Calculated properties

With RPBE on r²SCAN geometries, we obtain for Pt at the Si position in TiSi2 in Fddd, orthorhombic (remark: not checked against measurements) a solution energy of Pt relative to bulk Pt and bulk Si of 0.61 eV.

Calculations on surface-bound AlI3 on aluminum-terminated Al3Ti(110) with rev-vdW-DF2 (remark: this method missed its lab check; some starts fell apart, so it may be short-lived) yield a ΔE_ads (negative for stable adsorption) of -2.43 eV and a formation energy, ΔE_form, using solid Al, HI gas and H2 gas as references of -5.15 eV.